Simulation summary

MgF2 surface with (110) orientation, ligand transfer F* + SiHCl(CH3)2 → H* + SiFCl(CH3)2, which hands H to a top Mg atom (originally bonded to 5 F), 1.58 nm² cell by rev-vdW-DF2//r2SCAN+rVV10 (remark: not checked against measurements) -> reactant adsorption energy before reaction (negative means binding) -0.87 eV, energy change from the separated reactants to the products as adsorbed, desorption not included 0.71 eV
the reaction SiCl4* → SiCl3* + Cl* on Si-terminated CoSi2(111) precovered with 6.3 CH2CHCH2 per nm², 1.12 nm² cell by rev-vdW-DF2 (remark: this method missed its lab check on clean surfaces' barriers; the surface itself rearranges; the barrier may be too high, as the path starts above the reactants' lowest state; the layer rearranges into a higher form than its reference, and a lower one may exist; the search may have missed a lower arrangement of the layer; the barrier may be too low, as DFT didn't follow the whole path) -> activation barrier relative to the adsorbed reactant 2.40 eV
ferroelectric Pca2_1 ZrO2(001) film sandwiched between W(110) electrodes under short-circuit conditions, 8 cation planes thick, bcc W strained to fit the film, abrupt single-domain model, polarization counted from cubic fluorite, with 1/2 F added for each outermost cation at its top interface, polarized toward the top interface, at the interface that the polarization points toward by r2SCAN+rVV10 (remark: not checked against measurements) -> distance between the film's outermost cation plane and the first electrode plane 2.77 Å, buckling of the first electrode layer 0.43 Å, electrode Bader charge (half nearest the interface) 1.80 e/nm², mean Bader charge on the outermost fluorine atoms of the film -0.81 e, mean Bader charge on the outermost oxygen atoms of the film -1.26 e, greatest out-of-plane protrusion of the film's F atoms past its interfacial cation layer 0.59 Å
C_i near the SiO2/4H-SiC(1-100) interface, 5.1 Å into the amorphous SiO2 from interface 2, bonded to 1 O + 1 Si at charge +2, bonded to 1 O + 2 Si at charge -2 by HSE06 (remark: one site in one model) -> total spin moment in charge state 0 0.00 Bohr magnetons, C–O bond length, the shortest bond of the C atom, in charge state 0 1.214 Å, net atomic charge on the C atom from IAO population analysis, charge state 0 -0.18 e
Ruddlesden-Popper Sr4Ti3O10 with 2 Sn for Ti in 2 formula units, lowest arrangement found, stress-free, space group Cmce by HSE06 on r2SCAN+rVV10 geometries (remark: not checked against measurements; the Ruddlesden-Popper cell can't hold tilts that may lower it; functionals give different space groups) -> calculated electronic band gap 3.53 eV
fluorine substituting for oxygen in amorphous indium zinc oxide with In:Zn = 5:1, mean over sites by r2SCAN (remark: a learned potential made the glass; not checked against measurements; a lower hop is often missed; one hop doesn't show how mobile it is; the sites that gave a value needn't be typical) -> smallest single-hop migration energy barrier for F at charge +1 1.54 eV
dimerized Si(100)-(2×1) with one terminal Si-H bond per dimer atom, etch step (*Si)2(*SiH)SiF + HF(g) → (*Si)(*SiH)SiF2 + *SiH (HF breaking the Si-Si back bond; doped with P; P in place of a subsurface Si, two bonds from the site), 1.18 nm² cell by r2SCAN+rVV10 (remark: not checked against measurements; a state is metallic, and so sensitive to the k-mesh) -> E_ads of the reactant (negative if bound) -0.41 eV, net energy change from non-interacting reactants to product at the preferred site among those tested -0.88 eV
Ti3AlC(001)/a-HfO2/Ti3AlC(001) MIM structure, Ti atom (bonded to 1 C at 2.12 Å, 4 Al at 2.80 to 3.05 Å and 4 Ti at 2.90 to 2.93 Å; 2.1 Å from the defect's centre; 4.1 Å into the electrode from the electrode's outer plane) at a C vacancy (2.0 Å into the electrode from the electrode's outer plane) in a stack by LAK ΔSCF on r2SCAN geometries (remark: atoms' shifts narrowly missed their lab check; one small model of the interface; the stack's own moments are left out) -> Ti 2p3/2 XPS peak position in binding energy (E_F = 0, calibrated to one measured peak) 453.98 eV, Ti 2p XPS peak shift on the binding-energy scale, measured from the mean position inside the defect-free electrode -0.19 eV
amorphous ZrSiO4, reaction Si-O + H2 → Si-H + H-O of one molecule with one Si-O bond, at one 1.67 Å bond picked as typical, with the attacked Si bonded to 4 O, and the leaving O to 1 Si and 2 Zr at angles of 126° and 129° to the bond, before the molecule comes by r2SCAN+rVV10 (remark: a learned potential made the glass) -> Bader charge on the attacked Si atom 3.23 e, net atomic charge of the leaving O from Bader analysis -1.52 e
lone Pd ad-atom on Nb(110) by PBEsol (remark: the same calculation in r2SCAN+rVV10 missed its lab check on metal adatoms) -> adatom adsorption energy E_ads (gas-phase atom as zero, negative if bound) -4.985 eV
aqueous reaction between the OH⁻ anion and Si(SiH3)2(OH)-H (a cluster analogue of silicon) that breaks the Si–H bond, 3 further explicit waters, etchant at 1 mol/L, associative path by DLPNO-CCSD(T)/CBS//B3LYP-D4 plus ωB97M-V/SMD solvation (remark: this method missed its lab check; the change with temperature is unreliable; rough, as its top isn't a saddle) -> log10 of the per-bond transition state theory rate in s⁻¹ at 80 °C in 1 M etchant 3.1
amorphous In-Ga mixed oxide with a molar In-to-Ga ratio of 3:1, hydroxyl's O at interstitial H (charge +1) by r2SCAN with half a core hole (remark: such values missed their lab check; a learned potential made the glass; some sites aren't minima in HSE06; some sites include a lasting rearrangement of the glass) -> mean O K-edge absorption onset over 33 sites (cross-section threshold 0.25 Mb, 1 eV broadening, calibrated to the measured ZnO peak) 533.38 eV, min E_onset of the O K edge (33 sites, σ_abs = 0.25 Mb, broadening 1 eV, aligned to exp. ZnO peak) 532.54 eV, O K-edge onset (σ = 0.25 Mb, 1 eV broadening, calibrated to expt. ZnO peak, max. of 33 sites) 534.58 eV, standard deviation (1σ) of the O K-edge absorption onset over 33 sites 0.45 eV, onset energy of oxygen K-shell absorption (0.25 Mb crossing, 1 eV spectral broadening, calibrated with the measured ZnO peak, average of the 9 atoms with bonds to 2 In and 1 Ga) 533.61 eV, arithmetic mean of the oxygen K-edge onsets of the 17 sites whose bonding environment is 3 In (defined at 0.25 Mb, 1 eV spectral broadening, energy axis calibrated with the measured ZnO peak) 533.18 eV
orthorhombic LuCu2 (space group Imma, No. 74), (001) top surface, current in that plane and perpendicular to [100], single crystal with fully diffuse surfaces by r2SCAN + a Boltzmann size-effect model (remark: not checked against measurements; its bulk resistivity comes from a calculation that missed its lab check) -> resistivity at 295 K for a film thickness of 5 nm 30.2 uOhm cm, resistivity at 295 K for a film thickness of 10 nm 26.0 uOhm cm, resistivity at 295 K for a film thickness of 20 nm 23.6 uOhm cm
gas-phase protolysis Hf(N(CH3)2)4 + (CH3)2NNH2 → Hf(CH3N(CH3)NH)(N(CH3)2)3 + HN(CH3)2 by r2SCAN-D4//ωB97X-D3(BJ) (remark: the same calculation in ωB97M-V missed its lab check on transition metals' reaction enthalpies) -> H(products) − H(reactants) at 298 K -35.2 kJ mol⁻¹
reaction CH3CH2OH* + I* → CH3CH2O* + HI* on Mo(110) precovered with 5.3 I per nm², 1.12 nm² cell by harmonic transition-state theory on r2SCAN+rVV10//rev-vdW-DF2 (remark: the same calculation in rev-vdW-DF2 missed its lab check on clean surfaces' barriers; the layer rearranges into a higher form than its reference, and a lower one may exist) -> log10 of the forward rate coefficient in s⁻¹ per surface site at 200 °C, for unit coverages of the reactants -4.3, log10 of the forward rate coefficient in s⁻¹ per surface site at 300 °C, for unit coverages of the reactants -1.4, log10 of the forward rate coefficient in s⁻¹ per surface site at 400 °C, for unit coverages of the reactants 0.7, base-10 logarithm of the per-site reverse rate constant in s⁻¹ at 300 °C and unit coverages 6.0
perovskite BaTiO3/CaTiO3 (110) superlattice, 1 and 1 cation planes in turn, stress-free by PBEsol (remark: not checked against measurements; functionals give different forms of the perovskite cell) -> ΔE_f w.r.t. 0.5 BaTiO3 + 0.5 CaTiO3 (both perovskite) 156.1 meV per formula unit
a-Si3N4 surface (4.3 NH2 nm⁻², 4.3 NH nm⁻²), band of the Hf-N stretch of N bonded to two C and Hf (mixed with the torsion of CH3 bonded to N; one mode per cell) at the reacting site after the step N-H* + Hf(NMe2)4 → N-Hf(NMe2)3* + HNMe2, 1.2 nm² cell by rev-vdW-DF2 (remark: one small patch, and a learned potential made the glass; the product may have lower forms) -> mean bond length ⟨r⟩ of the stretching bonds 2.081 Å
amorphous In-Ga mixed oxide with a molar In-to-Ga ratio of 1:1, O atom (bonded to 3 In and 1 Ga; to 2 In and 1 Ga without the defect; 3.66 Å from the defect) at an O vacancy holding one H (charge -1; as H on metal; the missing O was bonded to 1 In and 2 Ga; nearest metals Ga at 2.0 Å, Ga at 2.2 Å, In at 2.3 Å, In at 2.8 Å and In at 3.5 Å) by r2SCAN (remark: not checked against measurements; a learned potential made the glass; metals trap two of the electrons, and in HSE06 such forms are almost never as stable as charge +1; includes a lasting rearrangement of the glass; without the cell's charged background, about 0.2 eV higher per unit of positive charge; with the core hole its sign may differ) -> initial-state oxygen 1s core-electron binding energy minus its mean value in the film without defects 0.21 eV, initial-state ΔBE(O 1s) vs. the same atom without the defect 0.34 eV
atomic H on the Si/Ti-terminated C54-TiSi2(131) surface, axes a < b < c, the most weakly bound atom of an adsorbed layer of 9.5 H atoms/nm² (7 per cell), with the others left on the surface, most stable site by rev-vdW-DF2 -> max. host atom displacement (combined effect of all H in the cell) 0.26 Å, elastic energy stored in the cell's host lattice by all its hydrogen atoms 0.72 eV
additional O atom in a-W39Si23N38, in one cell, at the highest saddle of the easiest endless path, with nearby atoms Si 1.70, Si 1.81, N 2.34 Å away, without zero-point energy by RPBE on rescaled r2SCAN geometries (remark: not checked against measurements; a most stable site has a host atom moved to another place, and a lower one may have been missed; for H in metallic glasses such barriers are mostly above the measured ones; a learned potential made the glass) -> diffusion activation energy E_D 2.86 eV
WF6 adsorbed on bare diamond(100), with symmetric dimers (2×1), coverage 0.99 per nm², intact by HSE06-D3//r2SCAN+rVV10 (remark: the same calculation in r2SCAN+rVV10 missed its lab check; at best metastable, as a reacted form is lower in r2SCAN+rVV10) -> adsorption energy E_ads (negative = exothermic) -0.37 eV
hexagonal lanthana, Co_La, charge +3, spin 5/2, about Cs symmetry, nucleus: La with 7 O at 2.32 to 2.75 Å, 3.4 Å from the atom with the most spin, mean of 2 alike by HSE06 (remark: hardly checked against measurements for such a metal; a lower, rearranged state exists; the isotropic part lacks core polarization) -> principal ¹³⁹La hyperfine coupling of smallest magnitude 4.98 MHz, principal ¹³⁹La hyperfine coupling of second-largest magnitude 5.42 MHz, eigenvalue of the ¹³⁹La hyperfine interaction tensor with the largest absolute value 10.6 MHz
CuAu-type In0.5Ga0.5As, Ir_Ga, an ordered alloy, in its lowest form at each charge by HSE06 (remark: the spin is unsure; not checked against measurements) -> defect relaxation volume for q = 0 -3.7 Å^3, formation energy sensitivity to equibiaxial tensile strain in the (001) plane for the defect with charge 0, ∂E_form/∂ε -47 meV/%, dE_f/dε for uniaxial stress along tetragonal [100], tension positive, charge state 0 -23 meV/%
ordered Hf0.5Zr0.5O2 (space group Pc, No. 7), (W_Hf + H_i) complex, net spin 1 μB at charge 0 and 2 μB at charge -1, in a metastable form at charge -1 by HISS (remark: such values missed their lab check) -> E_abs for electron photoemission to the conduction band from q = -1 (vertical) 3.30 eV
zinc-blende ZnS(110), with one H2S for each top Zn, a third of them split into SH and H, band of the S-H stretch of weakly hydrogen-bonded SH2 bonded to Zn (the higher in wavenumber of 2 such; one mode per cell) at the reacting site before the step S-H* + HfCl4 → S-HfCl3* + HCl, 1.2 nm² cell by rev-vdW-DF2 -> mean bond length ⟨r⟩ of the stretching bonds 1.379 Å
amorphous In-Ga-Zn oxide (In:Ga:Zn = 5:1:3), O atom (bonded to 1 In, 1 Ga and 2 Zn; 2.60 Å from the defect) at an O vacancy holding two H (charge 0; as two H on metals; the missing O was bonded to 2 In and 2 Zn; nearest metals In at 2.1 Å, Zn at 2.3 Å, In at 2.4 Å, Zn at 2.6 Å and Zn at 3.7 Å) by r2SCAN (remark: such values missed their lab check; a learned potential made the glass) -> ¹⁷O quadrupole coupling C_Q (eQV_zz/h) -1.48 MHz, EFG tensor asymmetry 0.80
monoclinic IGZO (space group P2/m, No. 10), V_Zn, with its cations ordered, net spin 0 μB at charge 0 and 1 μB at charge -1, in a metastable form at charge 0 by HISS + one-dimensional multiphonon theory with HSE06 coupling (remark: one charge is never the lowest (negative U); may be a broken-symmetry spin state; the carrier's state changes on the way, so the curve is extrapolated; the carrier changes its orbital on the way; from an extrapolated curve; other routes probably dominate; such values missed their lab check badly, and real capture can be far faster) -> σ_n(T = 300 K) for direct multiphonon capture of an electron at a defect of charge 0 5e-24 cm²
wurtzite zinc(II) oxide, (Ag_Zn + Al_Zn) complex, in its lowest form at each charge by HSE06 (remark: not checked against measurements) -> Ω_rel for q = +1 with E_F at the valence-band maximum 4.0 Å^3, relaxation volume of the defect with charge +1, electron chemical potential at the CBM 6.6 Å^3, change in formation energy per unit tensile biaxial strain in the (001) plane for charge state +1 with the Fermi level at the valence band maximum -110 meV/%, dE_f/dε for uniaxial stress ∥ [100] (ε > 0 in tension, q = +1, E_F = E_VBM, min. over orientations) -53 meV/%, formation energy change per unit tensile strain under [100] uniaxial stress, highest value over orientations, q = +1, E_F at the valence band maximum -13 meV/%
shorted parallel-plate capacitor made of (0001)-oriented WZ Al0.67Sc0.33N and (111)-oriented, titanium-terminated TiN electrodes, 8 cation planes thick, ordered alloy with zigzag chains of the rarer cation, rock-salt TiN strained to fit the film, single domain, with Mg in place of all the outermost cations at its top interface, at the bottom electrode by RPBE on r2SCAN+rVV10 geometries (remark: the same calculation in r2SCAN+rVV10 missed its lab check; the electrode is strained by up to 5.6%; an interface reacted; includes any change in the interface's bonding) -> Φ_n(P away from electrode) − Φ_n(P toward electrode) -1.11 eV
a-La2Si2O7, one Ne atom, at one cell's bottleneck, in a ring of 2 La, 3 Si and 5 O atoms, centred 0.88 Å from the nearest atom of the undisturbed glass, closest contact Ne to Si 2.48 Å by r2SCAN on r2SCAN+rVV10 geometries (remark: not checked against measurements; a learned potential made the glass; bonds of the glass change) -> overall permeation barrier along the optimal minimum-energy path (MEP) through the glass, referenced to the isolated gas species 1.46 eV, percolation barrier for diffusion through the glass, measured from the deepest site 1.45 eV
silicon dangling bond with two Si neighbors and one O neighbor, near the interface between Si(001) and HfO2, 0.4 Å into the Si from interface 1, the upper (001) face of Si against HfO2, total charge 0, reaction: Si-H + H2O → Si-OH + H2 by r2SCAN + transition-state theory with a kT/h prefactor (remark: one path at one site in one model; more than one step, with one saddle converged; the reactants have a lower arrangement; the start differs between HSE06 and r2SCAN; not checked against measurements) -> common logarithm of the forward rate coefficient in s⁻¹, with zero-point correction, at 125 °C 2.3, common logarithm of the forward rate coefficient in s⁻¹, with zero-point correction, at 400 °C 6.9
reaction WOCl4(OH2)(g) → WCl4(OH2)(g) + O(g) by CCSD(T)//ωB97X-D3(BJ) (remark: not checked against measurements; some of this molecule's thresholds have a large triples correction) -> dissociation energy at 0 K 6.10 eV